compound	method	remark	E_m of the substitutional Bi–Ir vacancy pair along [1-10] [eV]	E_m of the substitutional Bi–Ir vacancy pair along [33-2] [eV]
Bi diffusion along the Σ11 symmetric tilt grain boundary of fcc Ir with boundary plane (113) and tilt axis [1-10]	RPBE	the same calculation in r2SCAN missed its lab check	2.57	3.31